DFT results

bare ruthenium(0001), tetrakis(tert-butoxo)hafnium adsorbed on a full inhibitor layer of acetic acid (bound by AcOH → C2H3O2* + ½ H2; 7.6 per nm²), 1.57 nm² periodic slab model by r2SCAN+rVV10 → closest H···H contact between the adsorbed molecule and the inhibitor layer 2.19 angstrom, h(Hf) of the precursor above the uppermost heavy atom of the unperturbed layer 4.8 angstrom, q$_{Bader}$ of the adsorbed molecule 0.01 e
clean TiN(100), tricarbonyl(2,3-dimethylbutadiene)ruthenium adsorbed on a full inhibitor layer of butanethiol (bound by BuSH → C4H9S* + ½ H2; 5.6 per nm²), 1.78 nm² periodic slab model by r2SCAN+rVV10 (remark: its electronic state is in doubt; the reference layer relaxed to a lower form) → closest H···H contact between the adsorbed molecule and the inhibitor layer 2.20 angstrom, h(Ru) of the precursor above the uppermost heavy atom of the unperturbed layer 4.0 angstrom, q$_{Bader}$ of the adsorbed molecule -0.01 e
bare tungsten(110), tetrakis(tert-butoxo)hafnium adsorbed on a full inhibitor layer of butanethiol (bound by BuSH → C4H9* + S* + ½ H2; 2.7 per nm²), 1.48 nm² periodic slab model by r2SCAN+rVV10 (remark: the inhibitors move aside, over an unknown barrier) → closest H···H contact between the adsorbed molecule and the inhibitor layer 2.20 angstrom, h(Hf) of the precursor above the uppermost heavy atom of the unperturbed layer 2.4 angstrom, q$_{Bader}$ of the adsorbed molecule -0.01 e
a-SiO$_2$ (4.1 OH/nm²), bis(tert-butylimido)bis(dimethylamido)molybdenum adsorbed on a full inhibitor layer of bis(dimethylamino)dimethylsilane (bound by SiMe2(NMe2)2 + H* → SiC4H12N* + C2H7N; 2.1 per nm²), less one molecule per cell,, 1.45 nm² periodic slab model by r2SCAN+rVV10 (remark: one patch of a glass that a learned potential made; the reference layer relaxed to a lower form; the slab has a lower form) → closest H···H contact between the adsorbed molecule and the inhibitor layer 2.17 angstrom, h(Mo) of the precursor above the uppermost heavy atom of the unperturbed layer 1.0 angstrom, q$_{Bader}$ of the adsorbed molecule 0.01 e